Within ωB97M-V//ωB97X-D3(BJ), the gas-phase ligand exchange Ru(CH2CHCH2)2(cod) + SiH3N(CH3)2 → Ru(CH2CHCH2)(N(CH3)2)(cod) + SiH3CH2CHCH2 (cod: 1,5-cyclooctadiene) (remark: not checked against measurements; part of the path wasn't followed, so the barrier may be higher) is found to have an enthalpy of the singlet transition state relative to the separated reactants at 298 K of 176.4 kJ/mol.
Within ωB97M-V//ωB97X-D3(BJ), the gas-phase ligand exchange Ni(acac)2 + SiH3N(CH3)2 → Ni(N(CH3)2)(acac) + SiH3OC(CH3)(CHC(CH3)(O)) (acac: acetylacetonate) (remark: not checked against measurements; a ground state's spin is unsure; a far lower saddle may exist) is found to have a relative enthalpy of the triplet transition state for step 1 of 2 at 298 K (separated reactants = 0) of 38.5 kJ/mol.
Within r2SCAN-D4//ωB97X-D3(BJ), the gas-phase ligand exchange Pt(acac)2 + Al(CH3)2Cl → Pt(acac)Cl + Al(acac)(CH3)2 (acac: acetylacetonate) (remark: not checked against measurements) is found to have a H(TS) − ΣH(isolated starting reactants) at 298 K for step 1 of 2 on the singlet path of -11.5 kJ/mol.
Within r2SCAN-D4//ωB97X-D3(BJ), the gas-phase ligand exchange ReF6 + AlI3 → ReF5I + AlFI2 (remark: not checked against measurements; strong spin-orbit coupling is left out) is found to have a H(TS) − H(separated reactants) at 298 K, doublet path, step 2 of 2 of -25.8 kJ/mol.
Within PBE0-D3(BJ)//ωB97X-D3(BJ), the gas-phase ligand exchange SnH2Cl2 + AlH3 → SnH3Cl + AlH2Cl (remark: not checked against measurements; part of the path wasn't followed, so the barrier may be higher) is found to have an enthalpy of the singlet transition state relative to the separated reactants at 298 K of -59.5 kJ/mol.
Within ωB97M-V//ωB97X-D3(BJ), the gas-phase silylation Cu(dmap)2 + SiH2Cl2 → Cu(SiHCl2)(dmap) + Hdmap (Hdmap: 1-dimethylamino-2-propanol, dmap: 1-dimethylamino-2-propoxide) (remark: not checked against measurements) is found to have a H(TS) − H(separated reactants) at 298 K, doublet path, step 2 of 2 of 47.4 kJ/mol.
the gas-phase protolysis PtF6 + HCl → PtClF5 + HF was studied in ωB97M-V//ωB97X-D3(BJ) (remark: this method missed its lab check on activation energies; strong spin-orbit coupling is left out), where its relative enthalpy of the triplet transition state for step 1 of 2 at 298 K (separated reactants = 0) equals -3.7 kJ/mol.
the insertion MoOCl₃(g) + SiF₂(g) → MoO(SiClF₂)Cl₂(g) was studied in PBE0-D3(BJ)//ωB97X-D3(BJ) (remark: the same calculation in ωB97M-V missed its lab check on activation energies), where its H(TS) − H(separated reactants) at 298 K, doublet path, step 2 of 2 equals -124.6 kJ/mol.
the exchange reaction WBr₅(g) + BCl₃(g) → WBr₄Cl(g) + BBrCl₂(g) was studied in PW6B95-D3(BJ)//ωB97X-D3(BJ) (remark: not checked against measurements; strong spin-orbit coupling is left out), where its H(TS) − H(separated reactants) at 298 K, doublet path, step 2 of 2 equals 11.5 kJ/mol.
Within PW6B95-D3(BJ)//ωB97X-D3(BJ), the gas-phase ligand metathesis Cu(acac)2 + SiH₂I₂ → Cu(acac)I + SiH₂IOC(CH₃)(CHC(CH₃)(O)) (acac: acetylacetonate) (remark: not checked against measurements; part of the path wasn't followed, so the barrier may be higher) is found to have a transition-state enthalpy at 298 K (relative to the separated reactants, doublet path) of 21.1 kJ/mol.
the gas-phase reaction MoH2Cp2 + Si(CH3)(OSiH3)3 → MoH2(CH3)Cp + Si(OSiH3)3(cyclo[CHCHCHCHCH]) (second reactant: a molecular model of a methyl; surface modeled: a low-k organosilicate) was studied in ωB97M-V//ωB97X-D3(BJ) (remark: not checked against measurements), where its H(TS) − ΣH(isolated starting reactants) at 298 K for step 1 of 2 on the singlet path equals 327.6 kJ/mol.
the gas-phase protolysis Co(EtCp)2 + HCl → Co(EtCp)Cl + EtCpH (EtCpH: 1-ethylcyclopentadiene) was studied in ωB97M-V//ωB97X-D3(BJ) (remark: this method missed its lab check on activation energies; DFT didn't confirm the whole path), where its H(TS) − H(separated reactants) at 298 K, doublet path, step 2 of 2 equals 78.1 kJ/mol.
Within r2SCAN-D4//ωB97X-D3(BJ), the gas-phase reaction Ru(C2H5)Cp(CO)2 + Si(OH)(OSiH3)3 → Ru(OSi(OSiH3)3)Cp(CO)2 + C2H6 (second reactant: a molecular model of a lone silanol; surface modeled: silica) (remark: not checked against measurements; a lower saddle may exist) is found to have a H(TS) − ΣH(isolated starting reactants) at 298 K for step 1 of 2 on the singlet path of 116.4 kJ/mol.
Within ωB97M-V//ωB97X-D3(BJ), oxygen atom transfer between Pt(PF₃)₃ and N₂O to give PtO(PF₃)₃ and N₂ in the gas phase (remark: this method missed its lab check on activation energies; strong spin-orbit coupling is left out; a far lower saddle may exist) is found to have a relative enthalpy of the triplet transition state for step 1 of 2 at 298 K (separated reactants = 0) of 279.3 kJ/mol.
the exchange reaction PtCl₂(CO)₂(g) + GeH₄(g) → PtHCl(CO)₂(g) + GeH₃Cl(g) was studied in ωB97M-V//ωB97X-D3(BJ) (remark: not checked against measurements), where its H(TS) − ΣH(isolated starting reactants) at 298 K for step 1 of 2 on the singlet path equals 97.1 kJ/mol.
Within PW6B95-D3(BJ)//ωB97X-D3(BJ), the gas-phase ligand exchange Sc(Me-amd)Cp2 + Si2H6 → ScHCp2 + CH3NC(CH3)N(CH3)SiH2SiH3 (Me-amd: N,N'-dimethylacetamidinate) (remark: not checked against measurements) is found to have a H(TS) − ΣH(isolated starting reactants) at 298 K for step 2 of 2 on the singlet path of 49.6 kJ/mol.